Formula, Space group, Case, Method, Remark, Result
aqueous half-reaction [SnF2(H2O)4]²⁺ + 2 e⁻ ⇌ [SnF2(H2O)] + 3 H2O, -, -, ωB97M-V/SMD//B3LYP-D4 with no outer waters and a literature proton hydration energy, this method missed its lab check; the method's mean absolute error on like measurements is 0.49 V, E° vs SHE 0.91 V
self-diffusion of aluminum along the Σ5 (310)[001] symmetric tilt boundary in fcc aluminum, -, -, DFT (PBEsol), the same calculation in r2SCAN missed its lab check, Q along [001] (formation + migration) 0.55 eV; Q along [1-30] (formation + migration) 0.89 eV; change in diffusion activation energy from bulk to boundary (direction of lowest activation energy) -0.84 eV
elementary step Ru(C₂H₄)F₄* + * → RuF₄* + C₂H₄* on Al-terminated RuAl(100), -, -, rev-vdW-DF2, "this method missed its lab check; only an estimate, as no saddle converged", Ea from the adsorbed reactant 1.04 eV
a-SiO₂ (4.1 OH/nm²), -, "reaction Ru(chd)(CO)3 → Ru(chd)(CO)2* + CO (Ru(chd)(CO)3 = tricarbonyl(1,3-cyclohexadiene)ruthenium) at a full inhibitor layer of trimethoxy(propyl)silane (bound by Si(nPr)(OMe)3 + H* → SiC5H13O2* + CH4O; 2.8 per nm²), less one molecule per cell,, 1.45 nm² of surface per supercell", rev-vdW-DF2//r²SCAN+rVV10, not checked against measurements; one patch of a glass that a learned potential made; the slab has a lower form, E(adsorbed products) − E(separated reactants) 0.97 eV
F-terminated bixbyite In₂O₃(111) (3.4 F nm⁻²), -, "reaction In(PMe3)* + 3 F* → In vacancy + InF3(PMe3)(g) at a top In atom (originally bonded to 3 O and 3 F), periodic surface cell, 1.78 nm² in area", r²SCAN+rVV10, not checked against measurements; a state may be metastable, etch product desorption energy 6.25 eV
one bromine atom incorporated on the iridium sublattice of IrSi at 3.5 Å below the silicon-terminated (011) face, -, axis convention b < a < c, RPBE on rescaled rev-vdW-DF2 geometries, "the same calculation in rev-vdW-DF2 missed its lab check on pure metals; a whole plane shifted sideways, so it may depend on the slab's size; metastable, as a structure with a displaced host atom lies lower", formation energy of substitutional Br on the Ir site relative to HBr(g) − 1/2 H₂(g) and Ir(s) 4.53 eV
bare ZrN(100), -, surface Zr atom (bonded to 6 N; 2.3 Å below the surface's top heavy atom; one of 13 alike), r²SCAN ΔSCF on r²SCAN+rVV10 geometries, "its lab check passed, but had no case like this", "Zr 3d5/2 core-level shift with respect to the substrate line -0.17 eV; Zr 3d5/2 XPS shift due to initial-state effects, measured from the substrate's own peak -0.09 eV; ΔBE_final(Zr 3d5/2) vs. substrate peak -0.08 eV"
rs-AlN with 12.5 cation% Ca and 12.5 cation% Ti, -, "fully relaxed, single Al₃₆Ca₆Ti₆N₄₈ SQS", r²SCAN+rVV10, not checked against measurements, a-axis lattice parameter 4.183 Å
Σ41 (443)[1-10] symmetric tilt grain boundary in diamond-cubic Si, -, -, DFT (r2SCAN), not checked against measurements, work of separation relative to the crystal's relaxed free surfaces 2.74 J/m2; ideal work of cleavage of the bulk crystal on the GB planes 3.22 J/m2
low-density a-InGaZnO₄ model with ρ = 5.24 g·cm⁻³, -, "O atom (bonded to 1 In, 1 Ga and 1 Zn; to 1 In, 1 Ga and 2 Zn without the defect; 2.06 Å from the defect) at interstitial H (charge +1; as a hydroxyl; nearest metals Ga at 2.4 Å, Zn at 2.5 Å, In at 2.9 Å, Zn at 2.9 Å and Zn at 3.0 Å)", DFT (r2SCAN), "such values missed their lab check; a learned potential made the glass; includes a lasting rearrangement of the glass; the sign means little, as η is near 1", ¹⁷O quadrupolar coupling constant C_Q 4.12 MHz; ηQ 0.90
a-Al₂O₃ (7.2 OH/nm²), -, "Mo(CO)6 adsorbed on a full inhibitor layer of butanoic acid (bound by nPrCOOH + OH* → C4H7O2* + H2O; 4.5 per nm²), less one molecule per cell,, lateral cell area 1.11 nm², under 10 Pa of gas", transition-state theory on HSE06-D3(BJ)//r²SCAN+rVV10, not checked against measurements; one patch of a glass that a learned potential made; the reference layer relaxed to a lower form; the slab has a lower form; with estimated vibrations, "log10 of the equilibrium fractional coverage by the intact molecule at 250 °C, ignoring reactions -4.9"
MoCp(CO)2(NO)/purge/H₂/purge sequence for thermal ALD of Mo on Mo(321), -, "doses: 10 Pa for 2 s then 100 Pa for 10 s, with 5 s purges", a mean-field microkinetic model on optB88-vdW//rev-vdW-DF2 (worse than guessing on published processes), "this model missed its lab check; every site acts as a step edge in the model; the model has no sink for the precursor's carbon, so any that stays limits growth; saturation is unsure, as dense layers rebuild the surface; no growth of Mo, with solid C favoured; that may be false, as this functional puts deposition too far uphill", net Mo growth per cycle at 200 °C 0.00 atoms/nm²; net Mo growth per cycle at 300 °C 0.00 atoms/nm²
HCOO adsorbed on Ru(0001) precovered with 1.9 (EtCp) per nm², -, 1.59 nm² cell, RPBE//rev-vdW-DF2, the same calculation in rev-vdW-DF2 missed its lab check on clean surfaces; the clean surface's cell may differ in width, ΔE_ads relative to the clean surface (positive = weaker adsorption) 0.13 eV
amorphous 1:3:2 indium-gallium-zinc oxide, -, "In atom (bonded to 6 O; 3.92 Å from the defect) at interstitial H (charge +1; as a hydroxyl; nearest metals Ga at 2.5 Å, Zn at 2.7 Å, In at 2.8 Å, Ga at 3.4 Å and Ga at 3.4 Å)", DFT (r2SCAN), "such values missed their lab check, which had only other elements; a learned potential made the glass", C_Q (e²qQ/h) of ¹¹⁵In 336 MHz; ηQ 0.24
amorphous 5:1:3 indium-gallium-zinc oxide, -, "O atom (bonded to 4 In; 2.87 Å from the defect) at interstitial H (charge -1; as a hydroxyl; nearest metals Zn at 2.4 Å, In at 2.6 Å, In at 2.7 Å, In at 2.7 Å and In at 2.8 Å)", DFT (r2SCAN), "not checked against measurements; a learned potential made the glass; it may ionize in a larger cell; metals trap two of the electrons, and in HSE06 such forms are almost never as stable as charge +1; without the cell's charged background, about 0.2 eV higher per unit of positive charge; with the core hole its sign may differ", O 1s XPS binding energy shift (initial-state approximation) referenced to the mean of all O sites in the defect-free film 0.46 eV; change in the atom's initial-state O 1s binding energy on introducing the defect 0.26 eV
monoclinic HfO₂, P2₁/c, "fluorine-vacancy pair (F_O–V_O), in the most stable geometry along its diffusion pathway", hybrid DFT (HSE06), the pair may not be bound; a rival form or path lies close; not checked against measurements, Ω_rel for q = +3 with EF at the valence-band maximum 0.7 Å³; Ω_rel for q = +3 with EF at the conduction-band minimum 0.9 Å³
elementary step CH₃OH(ad) → CH₃(ad) + OH(ad) on ε-TaN(10-11) terminated by N atoms, -, -, harmonic transition-state theory on optB88-vdW//rev-vdW-DF2, the same calculation in rev-vdW-DF2 missed its lab check on barriers, "log10 of the forward rate constant in s⁻¹ at 200 °C 3.8; log10 of the forward rate constant in s⁻¹ at 300 °C 5.4; log10 of the forward rate constant in s⁻¹ at 400 °C 6.6; log10 of the reverse rate constant in s⁻¹ at 300 °C, per site at unit coverages -14.5; log10 of the reactive sticking coefficient at 300 °C 0.0"
amorphous phase of TiO₂, -, "one Ar atom, lowest-energy site in one cell, centered 2.5 Å from the nearest atom of the pristine glass, shortest contact Ar–O 2.78 Å", PBE0-D3(BJ) on r²SCAN+rVV10 geometries, not checked against measurements; a learned potential made the glass, E(host + dissolved gas) − E(host) − E(free gas) 0.42 eV
zinc substituting for germanium in a free-standing black-phosphorus-like puckered GeSe monolayer, -, -, hybrid DFT (HSE06), "such sites, shapes and spins missed their lab check", "net spin magnetic moment (q = +2) 0.0 μB; nearest-neighbor Zn–Se distance in charge state +2 2.42 Å; q_Bader(Zn), charge state +2 0.83 e; net spin magnetic moment (q = 0) 0.0 μB; nearest-neighbor Zn–Se distance in charge state 0 2.38 Å; q_Bader(Zn), charge state 0 0.80 e"
monoclinic P21/c HfO₂ with 6.25% cation-site Y doping and 1.56% of O sites vacant for charge compensation, -, "on a (001) polar-phase template at -1% epitaxial strain, in its own energetically favored orientation, one Hf₃₀Y₂O₆₃ quasirandom configuration", r²SCAN+rVV10, -, effective CN of Y 6.3; average bond distance of Y to its bonded neighbors 2.225 Å; effective CN of Hf 6.6; average bond distance of Hf to its bonded neighbors 2.115 Å; effective CN of O 3.4; average bond distance of O to its bonded neighbors 2.120 Å
zinc blende GaN co-doped with 25% Mg and 25% Hf on the cation sites, -, "fully relaxed, single Ga₂₄Mg₁₂Hf₁₂N₄₈ SQS", DFT (LDA), not checked against measurements, a-axis lattice parameter 4.614 Å
zincite (ZnO), -, "nitrogen incorporated on the oxygen sublattice (N_O), total magnetic moment 1 μB for q = 0 and 0 μB for q = -1", HISS, this level is far from its measurements; such values missed their lab check, "Eem^vert (e⁻ capture, initial q = 0) 0.47 eV; vertical photoionisation energy for electron release from charge state -1 2.31 eV; vertical emission energy for radiative hole capture at charge state -1 1.15 eV; vertical hole photoionization energy of the defect in charge state 0 2.99 eV"
reaction Mo((CH3)3CN)(N(CH3)2)* → Mo(N(CH3)2)* + (CH3)3CN* on Si-terminated Mo3Si(110), -, -, rev-vdW-DF2, this method puts whole depositions too far uphill, ΔrE for separately adsorbed species 0.29 eV
the gas-phase ion-pair formation e⁻ + VS2 → VS⁺ + S⁻ + e⁻, -, -, PBE0-D3(BJ)//ωB97X-D3(BJ), not checked against measurements, thermochemical reaction threshold ΔE(0 K) 9.45 eV
amorphous 5:1:6 indium-gallium-zinc oxide, -, metal atom (of those within 4 Å) whose 1s level changes most at an O vacancy (charge +2), DFT (r2SCAN), such values missed their lab check; a learned potential made the glass; some sites include a lasting rearrangement of the glass, "mean absolute ⁶⁷Zn quadrupolar coupling constant C_Q over 8 sites where that atom is Zn 31.0 MHz; ⁶⁷Zn NMR quadrupolar coupling magnitude abs(C_Q), lowest of 8 Zn sites 15.5 MHz; ⁶⁷Zn C_Q magnitude (max of 8 Zn sites) 51.8 MHz; standard deviation (1σ) of the magnitude of the ⁶⁷Zn quadrupolar coupling constant C_Q over 8 Zn sites 14.3 MHz"
"indium zinc oxide (amorphous, 1 In per 3 Zn)", -, "O atom (neighbours Zn at 1.94 Å (which has 4 O), Zn at 1.94 Å (3 O), Zn at 1.99 Å (4 O), In at 2.13 Å (5 O); 3.09 Å from the defect) at an O vacancy holding one H (charge -1; as H on metal; the missing O was bonded to 1 In and 3 Zn; nearest metals Zn at 1.5 Å, Zn at 1.8 Å, In at 2.0 Å, Zn at 2.5 Å and Zn at 3.1 Å)", r²SCAN ΔSCF, "not checked against measurements; a learned potential made the glass; it may ionize in a larger cell; metals trap two of the electrons, and in HSE06 such forms are almost never as stable as charge +1; without the cell's charged background, about 0.2 eV higher per unit of positive charge", O 1s binding energy relative to the average for oxygen in the defect-free film 0.77 eV
"Sr-doped layered hexagonal ZnO (16.7% of cation sites, layers held flat)", -, "fully relaxed, single Zn₄₀Sr₈O₄₈ SQS", DFT (r2SCAN), not checked against measurements, a-axis lattice parameter 3.527 Å; c 4.694 Å
an isolated pair of neutral N and Hg atoms, -, "lowest electronic state found, relative to the separate atoms", scalar-relativistic Hartree-Fock, not checked against measurements, two-body interaction energy at 0.2 Å separation 8791.0 eV; two-body interaction energy at 0.25 Å separation 5453.0 eV; two-body interaction energy at 0.3 Å separation 3555.9 eV; two-body interaction energy at 0.35 Å separation 2391.8 eV; two-body interaction energy at 0.4 Å separation 1669.2 eV; two-body interaction energy at 0.45 Å separation 1202.6 eV
cleavage of the Ge–Si bond by aqueous OH⁻ in the GeF₃-SiH₃ cluster model of SiGe, -, "3 added explicit waters, c(etchant) = 1 mol/L, along the associative path", DLPNO-CCSD(T)/CBS//B3LYP-D4 plus ωB97M-V/SMD solvation, this method missed its lab check; the change with temperature is unreliable; ωB97M-V's barriers for Ge and SiGe are far above those from measured etch rates, "log₁₀(k_TST/s⁻¹) per bond (80 °C, [etchant] = 1 M) -12.1"
"w-Al₀.₆₇Sc₀.₃₃N(0001) capacitor (Pt(111) electrodes, shorted, V = 0)", -, "8 cation planes thick, ordered alloy with zigzag chains of the rarer cation, fcc Pt strained to fit the film, abrupt single-domain model, with 1/3 N removed for each outermost cation at its top interface, polarized away from the top interface", RPBE on r²SCAN+rVV10 geometries, not checked against measurements, "ΔΦBn (top interface, vs. stoichiometric interface) -0.20 eV"
amorphous In-Ga-Zn oxide (In:Ga:Zn = 10:1:1), -, "In atom (bonded to 6 O at 2.10 to 2.26 Å) (the lower in coupling of 2 such), defect-free, quenched sample 1", r²SCAN with semicore states, "such values missed their lab check, which had only other elements; a learned potential made the glass; the sign means little, as η is near 1", C_Q (e²qQ/h) of ¹¹⁵In 195 MHz
rutile TiO2 with 1 In for Ti and 1 interstitial Li in 8 formula units, -, "lowest arrangement found, stress-free, space group P1, the ideal rutile cell's axes a ≤ b, single domain at 0 K and fixed strain", r²SCAN+rVV10 with PBEsol's Born charges and ε∞, "this method missed its lab check; functionals disagree on how polar it is; the cell is polar, so this may be a frozen ferroelectric's response; undoped rutile TiO2 comes out much too soft", avg. static dielectric constant κ 94.1; static dielectric constant ε0 in the a direction 81.0; static relative permittivity along the b axis 102; static dielectric constant along c 98.9